According to DD-PBE0 on HSE06 geometries, a pair made of a substitutional beryllium impurity at the boron site and a hydrogen interstitial in c-BN (charge -1, spin 1/2, about C3v symmetry, nucleus: H with 1 Be at 1.49 Å and 3 B at 1.62 Å, part of the defect and with the most spin) (remark: this charge is never the stable one) has a ¹H isotropic hyperfine coupling constant of 1271 MHz, a ¹H dipolar hyperfine coupling T (A∥ = a$_{iso}$ + 2T) of 1.45 MHz and a N↑ − N↓ in the atom's Voronoi cell of 0.474 electrons. At the PBEsol on HSE06 geometries level, a pair made of a hydrogen interstitial and a hydrogen interstitial in alpha-quartz GeO$_{2}$ (space group P3$_{1}$21) (charge +1, spin 1/2, about C1 symmetry, nucleus: H with 1 O at 0.98 Å, part of the defect, 2.47 Å from the atom with the most spin) (remark: this charge is never the stable one) shows a ¹H isotropic hyperfine coupling constant of -1.93 MHz, a ¹H dipolar hyperfine coupling T (A∥ = a$_{iso}$ + 2T) of 2.92 MHz and a N↑ − N↓ in the atom's Voronoi cell of 0.004 electrons.